Simulation summary

1. densified SiO2 glass, reaction Si-O + NH3 → Si-NH2 + H-O of one molecule with one Si-O bond, one scissile bond of 1.65 Å selected for a low-lying transition state, with 4 O around the target Si and 2 Si around the leaving O, whose other bond is at 123° to it: r2SCAN+rVV10 (remark: the glass is a bond-switching model) zero-point contribution to the precursor-state energy (referenced to the gas-phase molecule and pristine glass) 0.16 eV, zero-point vibrational energy (ZPVE) correction to the saddle-point energy relative to the free molecule and the gas-free glass 0.05 eV, ZPVE contribution to the reaction energy ΔE_r (w.r.t. the gas-phase reactant and guest-free glass) 0.09 eV
2. Ge(100)-(2×1):H (one H on each dimer atom) with 1.6 H per nm² replaced by F, 1.28 nm² surface cell: r2SCAN+rVV10 mean atoms-in-molecules (AIM) charge by Bader partitioning for added F with Ge coordination number 1 -0.72 e, mean F-Ge bond distance for added F coordinated to 1 Ge 1.759 Å
3. diamond cubic Si [Fd-3m], Au on Si's site next to Sn on Si's site, net spin 2 μB at charge +1 and 1 μB at charge 0: hybrid DFT (HSE06) (remark: the spin is unsure) (+1/0) donor level above the valence band 0.32 eV, (+1/0) donor level below the conduction band 0.82 eV
4. 4H-SiC [P63mc], Ti on Si's site next to interstitial O, 4H polytype, charge +1, spin 1/2, on the quasi-cubic site of Si, about Cs symmetry, nucleus: Ti with 1 O at 1.93 Å and 5 C at 1.97 to 2.83 Å, part of the defect, 2.35 Å from the atom with the most spin: r2SCAN on HSE06 geometries (remark: not checked against measurements) C_Q(⁴⁷Ti) 62.5 MHz
5. fluorinated monoclinic HfO2(-111), with 18.3 F per nm², F atom (bonded to Hf of the surface) of reacted SF4 (split into F3S (with no bond to the surface) and F (on Hf)), coverage 0.76 per nm²: HSE06 ΔSCF on r2SCAN+rVV10 geometries (remark: its lab check passed, but had no case like this; the surface is metastable, as it has a lower form; other products may be lower) BE(F 1s) relative to E_vac of the surface prior to adsorption (single-line experimental calibration) 691.46 eV
6. atomic I adsorbed on Ni/Si-terminated NiSi(111) precovered with 0.6 iPr-dad per nm², 1.54 nm² cell, iPr-dad: 1,4-diisopropyl-1,4-diazabutadiene: rev-vdW-DF2 shortest I-Si distance (adsorbate I, surface Si) 2.54 Å
7. Zn2SnO4 (P4122) with Sb at 1.5×10²¹ cm⁻³ on 12.5% of Sn sites, periodic charge-neutral doping, pristine r2SCAN lattice constants, SOC not included: LAK on r2SCAN geometries (remark: not checked against measurements) electron–dopant scattering potential (rms matrix element × cell volume) for states 0.81 Å⁻¹ apart and 1.69 eV from the band edge 67 eV Å³
8. fluorine interstitial defect in a-In-Zn-O, In/Zn = 1/2: HSE06 (relaxed in HSE06) (remark: a learned potential made the glass; not checked against measurements; a lower hop is often missed; one hop doesn't show how mobile it is) site-to-site standard deviation of the lowest single-hop migration barrier of F in charge state -1 0.38 eV
9. the aqueous oxidation of the Si-Si bond of Si(SiH3)2(OH)-SiH3 (a cluster model of silicon) by H2O2, 4 further explicit waters, etchant at 1 mol/L, an alternative to the lowest path found, multistep oxidation: PBE0-D3(BJ)/SMD//B3LYP-D4 (remark: this method missed its lab check) ΔG‡ at 25 °C (maximum rise in G from the reactants or any prior minimum) 81.8 kJ/mol
10. aluminum nitride, Ni_i, defect charge +1, spin moment 1 μ_B, n_def = 1×10²⁰ cm⁻³, scattering by free carriers excluded, direction-averaged: PBEsol (partly with r2SCAN force constants) + T-matrix and Boltzmann transport (remark: the same calculation in r2SCAN missed its lab check on dopants that give free carriers; the defect's scattering is probably a little low; leaves out scattering by the defect's spin or reorientation; sensitive to a small gap between the defect's levels) LTC at 300 K with the defect modelled as massless and altering only the interatomic force constants 113 W m-1 K-1
11. Na2Si2O5 in non-crystalline form, one H2 molecule: r2SCAN+rVV10 (remark: not checked against measurements; a learned potential made the glass; in some cells the top is approximate, as no saddle converged, or one of the path's saddles is unconfirmed, so the barrier may be too low, or a lower path may be missing) 5-cell median of the bottleneck energy on the easiest permeation path through the glass, relative to the permeant in vacuum 0.61 eV, permeation barrier including zero-point energy, from the gas phase to the top of the easiest path through the glass (median over 5 cells) 0.75 eV, overall diffusion barrier along the optimal minimum-energy path (MEP) through the glass, referenced to the lowest-energy site (5-cell median) 0.74 eV, ZPE-corrected E_a for diffusion (energy maximum on the lowest-barrier route through the amorphous solid, relative to the deepest site, median of 5 cells) 0.78 eV
12. bare GaAs(111)B surface in its (2×2) phase, neutral Cd atom on Ga's site, 1.66 nm² surface cell: r2SCAN+rVV10 mean Cd–host bond length with Cd one atomic layer below the topmost layer 2.63 Å, fourth-layer mean Cd–host bond length 2.59 Å, average Cd–host bond length for Cd in the sixth atomic layer 2.57 Å
13. O vacancy with added H and OH near the interface of SiO2 on Si(001) (model 3), 1.8 Å deep in a-SiO2, measured from interface 1: HISS (remark: one site in one model; a lower structure may be missing; its depth differs with its charge; not checked against measurements) passivation energy with atoms taken from or released to H2 and O2 molecules, E_F at mid-gap of Si (negative exothermic) -4.48 eV, passivation reaction energy (negative if exothermic) from H2O (Fermi level at mid-gap of Si) -1.72 eV
14. Ru2Al3 [I4/mmm], vacancy-mediated migration of Nb, starting from Nb_Ru + V_Ru, lowest-energy pair with Nb moved to the Al site: DFT (r2SCAN) (remark: not checked against measurements; an upper bound; activation energies built on it missed their lab check) activation energy for migration within the (001) plane 3.10 eV, upper bound on the migration barrier for three-dimensional diffusion 8.43 eV, highest transition-state energy among the impurity hops, referenced to the ground-state impurity–vacancy complex 2.01 eV
15. molybdenum [Im-3m], substitutional Cl-S pair (both on Mo sites), supercell size: 108 sites: PBEsol on rescaled r2SCAN geometries (remark: the same calculation in r2SCAN missed its lab check on indium's pairs in Cu and Ag; the two sharing one site, which wasn't tried, may be lower) E_b of the most stable configuration found (E_b > 0 for attraction) 0.683 eV
16. OH-terminated m-ZrO2(001) (7.5 bridging OH nm⁻²), C atom (in C9H24N3Zr; bonded to 3 H and N; one of 3 alike) of the adsorbed product of the step O-H* + Zr(NEtMe)4 → O-Zr(NEtMe)3* + HNEtMe, surface coverage 0.93 nm⁻²: r2SCAN on r2SCAN+rVV10 geometries (remark: the product may have lower forms) C Bader charge (ground state) 0.39 e, atoms-in-molecules (AIM) charge on C with the core vacancy present and its charge counted -0.79 e, adsorbate Bader electron gain in the core-hole state (overstates charge transfer) 0.12, range (max − min) of C 1s shifts over like atoms in the initial-state approximation 0.27 eV
17. In-Ga-O in the amorphous phase (In:Ga at. ratio 3:1), O atom (bonded to 2 In and 1 Ga; 2.25 Å from the defect) at an O vacancy holding one H (charge -1; as H on metal; the missing O was bonded to 3 In and 1 Ga; nearest metals In at 1.9 Å, In at 2.0 Å, Ga at 2.1 Å, In at 2.7 Å and Ga at 3.7 Å): DFT (r2SCAN) (remark: such values missed their lab check; a learned potential made the glass; it may ionize in a larger cell; metals trap two of the electrons, and in HSE06 such forms are almost never as stable as charge +1) ¹⁷O NMR quadrupolar coupling parameter C_Q 6.12 MHz, asymmetry η_Q of the quadrupole coupling tensor 0.30
18. ordered In0.5Ga0.5As, lattice As atom given an initial recoil energy, CuAu-ordered ZB, first shell 2 Ga and 2 In, 144 atoms per supercell, 0 K, recoil direction [1 -0.03 0.14], 47° off the closest bond, b = 1.8 Å from the Ga atom 4.5 Å downstream, single run, E_R = 11.9 eV: PBEsol on r2SCAN geometries (remark: not checked against measurements) highest potential energy of any trajectory frame, referenced to the ideal crystal 8.24 eV
19. reaction Si3H8* → SiH3SiH2* + SiH3* on Co/Si-terminated CoSi(100) precovered with 8.5 Cl per nm², surface cell area 1.17 nm²: r2SCAN+rVV10//rev-vdW-DF2 (remark: the same calculation in rev-vdW-DF2 missed its lab check on clean surfaces' barriers; the surface itself rearranges; the layer rearranges into a higher form than its reference, and a lower one may exist; the energy of spin polarization is rev-vdW-DF2's; no saddle, and the path may rise further; the slab's lower magnetic state isn't used) E_max(proposed path) − E(separately adsorbed products) 2.55 eV
20. gaseous MgCp(SiMe3), name: (cyclopentadienyl)(trimethylsilyl)magnesium: ωB97X-D3(BJ) Mg–C distance (center to ligand) 2.328 Å, d(Mg–Si) 2.555 Å, Cp(centroid)–Mg–Si 180 °
21. amorphous oxide with a metal composition of In:Ga:Zn = 2:1:3, O atom (bonded to 2 In, 1 Ga and 1 Zn; 2.82 Å from the defect) at an O vacancy (charge 0; the missing O was bonded to 2 In and 1 Zn; nearest metals In at 1.7 Å, In at 2.2 Å, Zn at 2.4 Å, In at 3.0 Å and In at 3.1 Å): HSE06 on r2SCAN geometries (remark: such values missed their lab check; a learned potential made the glass; the sign means little, as η is near 1) ¹⁷O NMR quadrupolar coupling parameter C_Q 3.00 MHz
22. In-Ga-O in the amorphous phase (In:Ga at. ratio 1:5), O atom (bonded to 1 In and 2 Ga; 3.30 Å from the defect) at interstitial H (charge +1; as a hydroxyl; nearest metals Ga at 2.4 Å, In at 2.6 Å, Ga at 2.7 Å, Ga at 2.9 Å and Ga at 3.0 Å): DFT (r2SCAN) (remark: not checked against measurements; a learned potential made the glass; without the cell's charged background, about 0.2 eV higher per unit of positive charge; with the core hole its sign may differ) initial-state O 1s core-level binding energy shift relative to the O average in the defect-free film -0.02 eV, initial-state O 1s core-level binding energy shift relative to the same atom in the defect-free structure 0.01 eV
23. α-quartz GeO2 [P3121], Al on Ge's site next to N on O's site, charge +1, spin 1/2, about C1 symmetry, nucleus: N with 1 O at 1.33 Å, 1 Ge at 1.92 Å and 1 Al at 1.94 Å, part of the defect and with the most spin: hybrid DFT (HSE06) principal component of A(¹⁴N) with the smallest absolute value 3.12 MHz, intermediate-magnitude principal value of the ¹⁴N hyperfine tensor 5.48 MHz, largest-magnitude principal value of the ¹⁴N hyperfine tensor 110 MHz, core polarisation term of the ¹⁴N isotropic HFCC -35.1 MHz
24. interstitial F at the metastable form of the coincidence interface of Si-terminated NiSi2(111) with N-terminated TiN(111), areal solute density 1/0.88 nm⁻², commensurate 7:12 surface cells, θ = 10.9°, ε(TiN) = -2.8%, -2.8%: DFT (PBEsol) (remark: not checked against measurements; an idealized interface, with no sites tried inside the TiN; the clean interface may be only metastable) E_seg at the most stable site, relative to a bulk NiSi2 interstitial site (negative = bound) -1.60 eV